First-principles data

When C6H7O2N3 (P2_12_12_1) is calculated with r2SCAN+D4, the formation energy is -0.1 eV per atom.
When LiPbCl3 (Pnma) is calculated with DFT (r2SCAN), the theoretical density is 4.66 g/cc, the decomposition energy ΔEd (compound minus competing phases) is 2 meV per atom and the cohesive energy (E_coh) is 3.32 eV per atom.
When Ti2Re (I4/mmm) is calculated with DFT (PBEsol), the theoretical density is 10.10 g/cc, the decomposition energy ΔEd (compound minus competing phases) is 40 meV per atom and the density of states at the Fermi energy is 1.49 per eV per atom.
When BiAl(BO3)2 (C2) is calculated with DFT (r2SCAN), the incompressibility is 29 GPa.
We ran DFT (PBEsol) on a Ti3NiO(011) slab (Cmcm) (nonmagnetic calculation) and found that its E_surf is 2.4 J/m^2.
We ran AMSET (on r2SCAN's bands) on Cu3PSe3S (Cm) and found that its electron mobility μn in the solar cell is 463.5 cm2/V·s and its hole mobility in the cell is 143.5 cm2/V·s.
When Zr2TiN2 (R-3m) is calculated with DFT (r2SCAN) (remark: the magnetic order is undecided), the maximum local magnetic moment is 0.03 μB, the magnetization is 0.03 T and the absolute DOS spin polarization at EF is 15 %.
We ran DFT (r2SCAN) on FeNiSb4 (P2_1/c) and found that its maximum local magnetic moment is 1.53 μB, its magnetization is 0.00 T, its absolute DOS spin polarization at EF is 0.00 % and its FM stabilisation energy against the most favourable competing order is -62 meV per magnetic atom.